First-principles data

compound; symmetry; system; theory; remark; result
amorphous multicomponent oxide with In, Ga and Zn cations in a mole ratio of 2:1:3; -; "Zn atom (bonded to 5 O; to 4 O without the defect; 2.65 Å from the defect) at interstitial H (charge -1; as a hydroxyl; nearest metals In at 2.3 Å, In at 2.5 Å, Zn at 2.5 Å, Zn at 2.6 Å and Zn at 2.7 Å)"; DFT (r2SCAN); "such values missed their lab check; a learned potential made the glass; metals trap two of the electrons, and in HSE06 such forms are almost never as stable as charge +1"; "C_Q (e²qQ/h) of ⁶⁷Zn 14.7 MHz; quadrupole asymmetry parameter η 0.64"
α-Al₂O₃; -; Pt in an interstitial position (Ptᵢ), net spin 1 μB at charge -1 and 0 μB at charge -2, in a metastable form at charge -1; DD-r2SCAN; "one charge is never the lowest (negative U); such values missed their lab check"; "vertical emission energy for radiative electron capture at charge state -1 2.01 eV; vertical optical ionization energy, electron to the conduction band, initial charge state -2 6.54 eV; photon energy of vertical emission on hole capture at charge -2, if radiative 3.61 eV; E_abs for hole photoemission to the valence band from q = -1 (vertical) 8.13 eV"
dissociation of adsorbed SiH₃Cl into SiH₃* and Cl* on the Ru/Si-terminated (110) surface of CsCl-type RuSi at an extra Si precoverage of 14.4 nm⁻²; -; 0.97 nm² cell; harmonic transition-state theory on RPBE//rev-vdW-DF2; the surface itself rearranges; log10 of the backward rate constant in site⁻¹ s⁻¹ at 300 °C and unit coverages -2.5
dissociation of adsorbed Hf(NH₃)I₄ into adsorbed Hf(NH₃)I₃ and I on the Hf/N-terminated HfN(100) surface; -; -; harmonic transition-state theory on RPBE//rev-vdW-DF2; -; "log10(k1/s⁻¹), forward step, T = 200 °C 7.6; log10(k1/s⁻¹), forward step, T = 300 °C 8.4; log10(k1/s⁻¹), forward step, T = 400 °C 9.0; log10 of the backward rate constant in site⁻¹ s⁻¹ at 300 °C and unit coverages 8.6"
hydroxylated hexagonal La₂O₃(0001) (10.0 OH/nm²); -; "surface O atom (bonded to O and 3 La; 2.6 Å below the adsorbate-free surface's top heavy atom) beside reacted Cl2 (split into 2 × Cl (on La)), coverage 0.83 per nm²"; r2SCAN on r2SCAN+rVV10 geometries; "one of several forms of this termination; the surface is metastable, as it has a lower form; other products may be lower"; atoms-in-molecules (AIM) charge on O in the ground state -0.73 e
vitreous ZnSnO₃; -; reaction Zn-O + HF → Zn-F + H-O of one molecule with one Zn-O bond, at one 1.93 Å bond picked as typical, with the attacked Zn bonded to 4 O, and the leaving O to 3 Zn and 1 Sn at angles of 110°, 119° and 126° to the bond, in the product; r2SCAN+rVV10; "a learned potential made the glass; other bonds change too; the molecule falls apart with no barrier; the attacked bond doesn't fully break"; "distance of the departing oxygen atom from the attacked zinc atom 2.08 Å; Zn(attacked)–F(molecule) distance 2.02 Å; F(molecule)–H(transferred) distance 3.41 Å; separation between the departing oxygen and the hydrogen being transferred 0.98 Å"
rutile SnO2; P42/mnm; Cu on Sn's site, net spin 2 μB at charge -1 and 1 μB at charge -2; hybrid DFT (HSE06); such energies were too low in their lab check; "vertical optical ionization energy, electron to the conduction band, initial charge state -2 1.29 eV; photon energy of vertical emission on hole capture at charge -2, if radiative 1.57 eV"
reaction Ru(dmbd)(CO)3* → Ru(CH3C(CH2)C(CH2)CH2)(CO)3* + H* on Al-terminated RuAl(100) precovered with 16.1 H per nm²; -; 1.61 nm² cell, dmbd: 2,3-dimethylbutadiene; harmonic transition-state theory on optB88-vdW//rev-vdW-DF2; "the same calculation in rev-vdW-DF2 missed its lab check on clean surfaces' barriers; may be too fast, as any rise to the separated fragments isn't counted"; "log10(k1/s⁻¹), forward step, T = 200 °C 5.6; log10(k1/s⁻¹), forward step, T = 300 °C 6.9; log10(k1/s⁻¹), forward step, T = 400 °C 7.7; log10(sr) at 300 °C, with sr the reactive sticking coefficient without blocking by the layer 0.0"
3C-SiC (space group F-43m) doped with 1.5×10²¹ cm⁻³ V occupying 3.12% of the C sites; -; periodic array of neutral dopants, at the undoped r2SCAN lattice, site symmetry 3m, no spin-orbit coupling; HSE06 on r2SCAN geometries; not checked against measurements; "relative conduction band velocity at EF assuming one electron per dopant (doped over undoped, with the dopant-array band-folding correction) 0.83; fraction of spectral weight remaining in the unfolded conduction band at the one-electron-per-dopant filling level 67 %; V-derived fraction of the conduction band (CB) at the nominal Fermi level for one electron per impurity 16 %; fraction of the conduction band on the replaced host atom prior to doping, at the filling level for one electron per dopant 0.9 %"
reactant complex of the gas-phase abstraction Co(acac)2 + Cl → Co(CH3C(O)CHC(CH2)O)(acac) + HCl; -; "quintet; acac: acetylacetonate"; ωB97M-V//ωB97X-D3(BJ); not checked against measurements; H_rel (298 K, separated reactants as zero) -109.9 kJ/mol
the reaction Ir(EtCp)(cod)* + H* → Ir(cod)* + EtCpH* on Ir(211); -; EtCpH: 1-ethylcyclopentadiene, cod: 1,5-cyclooctadiene; harmonic transition-state theory on optB88-vdW//rev-vdW-DF2; "the same calculation in rev-vdW-DF2 missed its lab check on barriers; an adsorbate's ring lies on the surface, and has nearly left its metal; the saddle is only one stage's, and another may be higher; the barrier may be far too high, as the path may not begin at the reactant's lowest pose; DFT didn't follow the whole path"; "log10 of the forward rate coefficient in s⁻¹ per surface site at 200 °C, for unit coverages of the reactants -2.1; log10 of the forward rate coefficient in s⁻¹ per surface site at 300 °C, for unit coverages of the reactants 0.6; log10 of the forward rate coefficient in s⁻¹ per surface site at 400 °C, for unit coverages of the reactants 2.5"
amorphous indium-zinc oxide (5:1 In:Zn); -; "In atom (bonded to 6 O; 2.73 Å from the defect) at an O vacancy holding two H (charge +2; as one H on metal and a hydroxyl; the missing O was bonded to 2 In and 1 Zn; nearest metals Zn at 1.9 Å, In at 2.3 Å, In at 2.5 Å, Zn at 2.7 Å and In at 3.4 Å)"; HSE06 on r2SCAN geometries; "such values missed their lab check, which had only other elements; a learned potential made the glass"; ¹¹⁵In quadrupole coupling C_Q (eQV_zz/h) 210 MHz